Computed values

Calculations on tetragonal ZnV2O4 (I41/a, No. 88) with r2SCAN+U yield a percentage change in lattice constant a for a volume change of 1% of 0.34 and a percent c-axis strain at 1% volumetric strain of 0.32.

Calculations on orthorhombic copper germanium selenide (Imm2, No. 44) with r2SCAN with spin–orbit coupling (remark: The undoped crystal's own electrons and holes change the coefficient by 10 μV/K or more up to 10²¹ per cm³ at 300 K, up to 10²¹ at 600 K and up to 10²¹ at 900 K, and the second set's often at heavier doping and lower temperature too. Those values, of which some even have their sign reversed, hang on the overlap, and on giving electrons and holes the same relaxation time. r2SCAN can close a real gap) yield a σ_c/τ (undoped, 300 K) of 17 ×10¹⁸ per Ω m s, a σ_c/τ (undoped, 600 K) of 19 ×10¹⁸ per Ω m s and a σ_c/τ (undoped, 900 K) of 22 ×10¹⁸ per Ω m s.

With r²SCAN, we obtain for monoclinic samarium metaborate (SmB3O6) (C2/c, No. 15) (remark: 4f levels left out) an energy above the convex hull of 17 meV/atom and a mass density of 4.68 g/cm^3.

Calculations on holes in Lu2Zr2O7 (C2/m) with r2SCAN with spin–orbit coupling yield a thermopower at 900 K for a doping level of 1e+18 cm⁻³ of 846 μV/K, a thermopower at 900 K for a doping level of 1e+19 cm⁻³ of 647 μV/K, a thermopower at 900 K for a doping level of 1e+20 cm⁻³ of 449 μV/K and a thermopower at 900 K for a doping level of 1e+21 cm⁻³ of 254 μV/K.